Calculated properties

| compound | system | functional | remark | result |
|---|---|---|---|---|
| amorphous InGaZnO4 | nearest metal to an H on metal at an O vacancy holding one H (charge -1; with two electrons trapped on metals) | LAK ΔSCF on r2SCAN geometries | not checked against measurements; a learned potential made the glass; without the cell's charged background, about 0.2 eV higher per unit of positive charge; some sites may ionize in a larger cell; some sites include a lasting rearrangement of the glass; most sites are probably less stable than at charge +1 | Zn 2p BE shift vs. the defect-free film's Zn mean (average of 24 Zn sites) 0.01 eV; lowest shift in Zn 2p core-electron binding energy (ΔCEBE) among 24 zinc sites, measured from the zinc mean in the defect-free film -0.56 eV; Zn 2p chemical shift with respect to the average Zn 2p binding energy in the defect-free film, highest of 24 sites where that atom is zinc 0.53 eV; Zn 2p core-level binding energy shift relative to the Zn average in the defect-free film, averaged over the 16 sites bonded to 3 O and 1 H 0.07 eV; Zn 2p core-level binding energy shift relative to the Zn average in the defect-free film, averaged over the 7 sites bonded to 4 O and 1 H -0.14 eV |
| O vacancy with one H inside, in amorphous InSnO (cation ratio In:Sn = 1:1) | - | HISS | a learned potential made the glass; not checked against measurements; some of its traps are shallow in r2SCAN, and may ionise in a larger cell; leaves out sites that trap nothing; at some sites another trap is over 1 eV lower | std. dev. of the charge-state transition level ε(+1/-1) over sites 0.55 eV; site-to-site variation (standard deviation) of the +1/-1 level, after any energetically favorable hop at each charge 0.46 eV |
| (-111)-oriented monoclinic HfO2 after surface hydroxylation (2.3 × 10¹⁴ terminal and 2.3 × 10¹⁴ bridging OH groups/cm²) | surface O atom (bonded to Hf, and to Ti of the adsorbate; accepting an H bond from O; level with the adsorbate-free surface's top heavy atom) beside the adsorbed product of the step O-Ti(OiPr)3* + H2O → O-Ti(OH)(OiPr)2* + iPrOH (earlier: Ti(OiPr)4 binds at O-H and loses OiPr as iPrOH), adsorption density 0.76 nm⁻² | HSE06 ΔSCF on r2SCAN+rVV10 geometries | its lab check passed, but had no case like this; the product may have lower forms | O 1s core-level binding energy (CLBE, from the surface's pre-adsorption vacuum level, aligned to one measured peak) 535.18 eV; O 1s chemical shift referenced to the substrate's own O 1s line -0.01 eV |
| amorphous Ga-Zn oxide (Ga:Zn = 1:5) | O atom (bonded to 4 Zn; 3.72 Å from the defect) at interstitial H (charge +1; as a hydroxyl; nearest metals Zn at 2.4 Å, Zn at 2.5 Å, Zn at 2.5 Å, Zn at 2.6 Å and Zn at 2.6 Å) | LAK on r2SCAN geometries | such values missed their lab check; a learned potential made the glass | C_Q(¹⁷O) 1.92 MHz |
| a-InZnO (In:Zn = 5:1) | In atom (bonded to 5 O; 3.69 Å from the defect) at an O vacancy holding two H (charge 0; as two H on metals; the missing O was bonded to 3 In; nearest metals In at 2.0 Å, In at 2.3 Å, In at 2.5 Å, Zn at 2.9 Å and In at 3.4 Å) | r2SCAN | such values missed their lab check, which had only other elements; a learned potential made the glass | C_Q(¹¹⁵In) 120 MHz; asymmetry η_Q of the quadrupole coupling tensor 0.34 |
| silicon (111) surface, fully fluorine-terminated with one F per top Si atom, after adsorbing 10.4 F per nm² | removal of one surface atom as SiF4(g), 1.15 nm² supercell | rev-vdW-DF2//r2SCAN+rVV10 | not checked against measurements; a rebuilt layer, which a real surface needn't reach; an upper bound | removal energy at the easiest site found, with any ligands taken from the surface 0.58 eV |
| rock salt AlN with Be on 12.5% of the cation sites and Sn on 12.5% of the cation sites | stress-free, one quasi-random Al36Be6Sn6N48 cell | PBEsol | the same calculation in r2SCAN+rVV10 missed its lab check | energy relative to the wurtzite phase 310.4 meV per formula unit |
| amorphous Ga-Zn oxide (Ga:Zn = 1:2) | Zn atom (bonded to 4 O; 3.67 Å from the defect) at an O vacancy (charge 0; the missing O was bonded to 4 Zn; nearest metals Zn at 1.4 Å, Zn at 1.4 Å, Zn at 1.7 Å, Zn at 3.1 Å and Zn at 3.4 Å) | r2SCAN | not checked against measurements; a learned potential made the glass; with the core hole its sign may differ | initial-state Zn 1s core-level binding energy shift relative to the Zn average in the defect-free film -0.20 eV; initial-state ΔBE(Zn 1s) vs. the same atom without the defect -0.20 eV |
| aqueous [Zr(C2O4)(OH)(H2O)4]⁺ | pentagonal bipyramidal, singlet, ligand bound by 2 carboxyl O; ligand, in any protonation state: oxalate | B3LYP-D4/C-PCM with no outer waters | - | maximum harmonic vibrational wavenumber 3867 cm⁻¹ |
| Sn(NMe2)4 adsorbed on bare β-Si3N4(0001) | molecular adsorbate, areal density 0.67 nm⁻² | r2SCAN+rVV10 | not checked against measurements; the surface is metastable, as it has a lower form | E_ads (negative for stable adsorption) -5.89 eV |
| clean (111) surface of nickel | etch step SF6(g) → 3 F (each on 1 Ni) + SF3 (near the surface, with no covalent bond to it), where the SF3 is held as a cation (SF6 breaking its S-F bond), 0.83 nm² supercell | transition-state theory on rev-vdW-DF2//r2SCAN+rVV10 | not checked against measurements | log10 of the rate per vacant site in s⁻¹ for barrier crossing from the gas phase, 1 Torr and 25 °C 1.8; log10 of the rate per vacant site in s⁻¹ for barrier crossing from the gas phase, 1 Torr and 250 °C 2.7; log10 of the rate per vacant site in s⁻¹ for barrier crossing from the gas phase, 1 Torr and 600 °C 3.5; base-10 logarithm of the forward rate constant in s⁻¹ at 25 °C, with the adsorbed state as the initial state 9.6; base-10 logarithm of the forward rate constant in s⁻¹ at 250 °C, with the adsorbed state as the initial state 11.3 |
| bare monoclinic ZrO2(-111) | surface O atom (bonded to 3 Zr, and to Ti of the adsorbate; 1.1 Å below the adsorbate-free surface's top heavy atom) beside reacted Ti(OiPr)4 (split into C9H21O3Ti (on O and Zr) and C3H7O (on Zr)), coverage 0.56 per nm² | r2SCAN on r2SCAN+rVV10 geometries | other products may be lower | net Bader charge of the oxygen atom in the ground state -1.33 e; final-state partial charge on O from Bader analysis, including the charge of the core hole -0.83 e |
| reaction AlH(CH3)2* → AlH(CH3)* + CH3* on Al-terminated RuAl(100) precovered with 1.9 dmbd per nm² | 1.61 nm² cell, dmbd: 2,3-dimethylbutadiene | harmonic transition-state theory on r2SCAN+rVV10//rev-vdW-DF2 | the same calculation in rev-vdW-DF2 missed its lab check on clean surfaces' barriers; the program warned about an electronic state | log10 of the site-normalized backward rate constant in s⁻¹ at unit coverages, 300 °C 5.3 |
| 2 F added to a regular Si-Si bond near the interface of SiO2 on Si-strained Si0.5Ge0.5(001) | 1.6 Å from interface 1 on the Si0.5Ge0.5 side | HSE06 | one site in one model; one charge is only metastable; this method missed its lab check | E(+2/+1) − E_V, with E_V of Si0.5Ge0.5 -0.52 eV |
| non-crystalline In–Ga–Zn oxide with [In]:[Ga]:[Zn] = 1:3:6 | O atom (bonded to 1 In and 2 Ga; to 1 In, 2 Ga and 1 Zn without the defect; 2.93 Å from the defect) at an O vacancy with one H 4.2 Å away (charge -1; as H on metal; the missing O was bonded to 1 Ga and 3 Zn; the metals nearest to the vacant site are Zn at 1.4 Å, Zn at 1.4 Å, Zn at 1.6 Å, Zn at 3.4 Å and Zn at 3.4 Å) | HSE06 on r2SCAN geometries | such values missed their lab check; a learned potential made the glass; metals trap two of the electrons, and in HSE06 such forms are almost never as stable as charge +1 | C_Q(¹⁷O) 4.01 MHz |
| free-standing Hf0.5Zr0.5O2 slab (parent phase: non-polar orthorhombic Pbcn, orientation: (100), cation layers: 6) | indexed with a = 4.9 Å, b = 5.7 Å, c = 5.2 Å, Hf and Zr on alternating planes, each surface with 1 × (2 F in place of one O) per 30 Å² | r2SCAN+rVV10 | not checked against measurements | surface formation energy (mean of both faces, relative to the crystal and free HF and H2O at 0 K) 0.6 J/m^2; formation energy relative to bulk monoclinic P21/c and gas-phase HF and H2O at 0 K 321.6 meV per cation; relative energy of the parent bulk polymorph, referenced to bulk monoclinic P21/c 131.9 meV per cation; absolute vacuum-level difference between the two surfaces 0.00 eV |
| anatase TiO2 | yttrium atom occupying a titanium lattice site (Y_{Ti}), total magnetic moment 1 μB for q = 0 and 0 μB for q = -1 | HISS | the same atoms are lower as another defect; such barriers missed their lab check, and real ones can be far lower | ΔE_b for electron capture, q = 0 (classical, from potential energy curves along the configuration coordinate) 0.25 eV; nonradiative electron capture barrier in the Marcus approximation, charge state 0 before capture 0.21 eV |
| a-GaZnO (Ga:Zn = 2:1) | O atom (bonded to 2 Ga and 1 Zn; 3.65 Å from the defect) at interstitial H (charge -1; as H on metal; nearest metals Zn at 1.6 Å, Zn at 1.7 Å, Zn at 2.8 Å, Ga at 3.0 Å and Zn at 3.1 Å) | HSE06 on r2SCAN geometries | such values missed their lab check; a learned potential made the glass; usually not the lowest form at this charge | C_Q(¹⁷O) 6.10 MHz |
| single-atom Cl adsorbate on free-standing monolayer 2H-WSe2 at −2% biaxial strain | - | rev-vdW-DF2 | its spin or shape changed in this method; not checked against measurements | binding energy of the free neutral atom to the sheet (positive if bound) 1.19 eV |
| a-InGaO (In:Ga = 2:1) | In atom (bonded to 6 O; 3.92 Å from the defect) at an O vacancy holding two H (charge 0; as two H on metals; the missing O was bonded to 1 In and 2 Ga; nearest metals Ga at 2.0 Å, Ga at 2.1 Å, In at 2.4 Å, In at 2.9 Å and Ga at 3.6 Å) | LAK on r2SCAN geometries | such values missed their lab check, which had only other elements; a learned potential made the glass; the sign means little, as η is near 1 | C_Q(¹¹⁵In) -130 MHz |
| bare Ge(100), with buckled dimers (p(2×2)) | band of the Ge-Cl stretch of Cl bonded to Ge (one mode per cell) at the reacting site after the step MoO2Cl2 → MoO2Cl* + Cl*, 1.3 nm² cell | rev-vdW-DF2 | the product may have lower forms | harmonic normal-mode frequency 352 cm⁻¹ |
| N2H4* → 2 NH2* on Cl-precovered Mo(110) (5.3 Cl/nm²) | supercell area of 1.12 nm² | optB88-vdW//rev-vdW-DF2 | the same calculation in rev-vdW-DF2 missed its lab check on clean surfaces' barriers; the layer rearranges into a higher form than its reference, and a lower one may exist | transition-state energy relative to the adsorbed reactant 0.24 eV; reverse activation barrier from the separately adsorbed products 2.53 eV; change in transition-state energy from the clean surface, with both energies relative to the gas 0.22 eV |
| Al(EtCp)I2 adsorbed on Al-terminated Ni2Al3(10-11) | - | optB88-vdW//rev-vdW-DF2 | the same calculation in rev-vdW-DF2 missed its lab check on binding energies; an adsorbate's ring lies on the surface, and has nearly left its metal; some starts fell apart, so it may be short-lived | adsorption Gibbs free energy ΔG_ads(T, p) at T = 200 °C and p = 10 Pa, harmonic approximation -1.65 eV; adsorption Gibbs free energy ΔG_ads(T, p) at T = 300 °C and p = 10 Pa, harmonic approximation -1.35 eV; adsorption Gibbs free energy ΔG_ads(T, p) at T = 400 °C and p = 10 Pa, harmonic approximation -1.06 eV |
| SiH3N(CH3)2 adsorbed on a MnP-type RhSi(011) slab (axes b < a < c), Si-terminated and precovered with 12.6 Si per nm² | supercell area of 1.58 nm² | rev-vdW-DF2 | this method missed its lab check on clean surfaces; the search may have missed a lower arrangement of the layer | adsorption energy (negative values indicate binding) -0.84 eV |
| zeta-Nb2O5 | lanthanum atom occupying a niobium lattice site (La_{Nb}) | r2SCAN | this charge state isn't settled | nearest-neighbour distance d_NN of La (neighbour: O), charge +4 2.22 Å; off-center distance of the La dopant, charge state +4 0.66 Å |
| homogeneous gas-phase protolytic reaction between Ti(CH3)Cl3 and CH3OH producing Ti(CH3O)Cl3 and CH4 | - | PBE0-D3(BJ)//ωB97X-D3(BJ) | the same calculation in ωB97M-V missed its lab check on activation energies | enthalpic barrier at 298 K from infinitely separated reactants along the singlet reaction path 24.0 kJ/mol |
| Si dangling bond with three Si back-bonds in the near-interface region of Si(001) covered by HfO2 | 0.7 Å into the Si from interface 2, the lower (001) face of Si against HfO2, total charge 0, reaction: Si• + H2O → Si-OH + H | HISS | one path at one site in one model; the bonds that change differ from those named; the released atom ends up bonded, not free; only one step of a longer route, starting from an intermediate; not checked against measurements | E_TS − E_FS 1.89 eV |
| V_O–F complex near the a-HfO2/a-In3GaZn2O8 interface | 2.9 angstroms inside the In3GaZn2O8 (amorphous) from interface 1 | r2SCAN | one site in one model; includes a wider rearrangement of the stack; a lower structure may be missing; not checked against measurements | E_b(F) referenced to F interstitial 5.4 Å inside a-In3GaZn2O8, bound > 0, E_F = E_V of a-In3GaZn2O8 1.83 eV |
| the aqueous reaction H2O2 + Si(OH)2(OSiH3)2 → H2O + Si(OH)(OOH)(OSiH3)2 | undissociated molecules at 1 mol/L in pure water, no explicit solvent | PBE0-D3(BJ)/SMD//B3LYP-D4 | checked against only a few measurements | free energy of reaction ΔG_r (T = 25 °C) 27.1 kJ/mol |
| indium interstitial near the heterointerface of an amorphous Al2O3 film on amorphous InGa3Zn2O8 | 5.7 Å into the amorphous InGa3Zn2O8 from interface 2, bonded to 6 O at charge +3, bonded to 1 In + 3 O at charge +1 | HSE06 | one site in one model | net spin moment of the cell at charge +1 0.00 μ_B; minimum bond length at the In atom (In–O bond), charge state +1 2.217 Å; IAO atomic charge of In for the defect in charge state +1 0.70 e |
| elementary step Ta(CH3)3Cl2* → Ta(CH3)2Cl2* + CH3* over the Al termination of Al3Ta(110) covered by an additional 17.2 Al atoms per nm² | supercell area of 1.4 nm² | r2SCAN+rVV10//rev-vdW-DF2 | the same calculation in rev-vdW-DF2 missed its lab check on clean surfaces' barriers; DFT didn't follow the whole path | transition-state energy relative to the adsorbed reactant 0.77 eV; energy of the activated complex relative to the reactant in the gas phase 0.29 eV |
| reaction Ti(CH3)(NH3)Cp2* → Ti(NH3)Cp2* + CH3* on N/Ti-terminated TiN(100) | - | rev-vdW-DF2 | this method missed its lab check; only an estimate, as no saddle converged | transition-state energy relative to the adsorbed reactant 0.60 eV |